Q: What does SevenNet-0+D3(BJ) (machine-learned potential) give for a neutral chlorine vacancy (VCl) in beta-MgCl2 (+1% biaxial (0001) strain, 72-atom supercell, Mg-rich conditions)?
A: The E_form is -0.22 eV.